| crystal | system | functional | remark | outgoing angle of the reflected oxygen atom with respect to the surface normal [degrees] | deflection angle of the reflected O from its incoming direction [degrees] |
|---|---|---|---|---|---|
| bare Cu(111) | one impact of a neutral 25 eV O atom, incident along the normal, on a line that passes 0.71 Å from Cu at the top and 1.90 Å from Cu at the top, slab at 0 K | r²SCAN molecular dynamics | not checked against measurements; one trajectory, not a mean | 53 | 127 |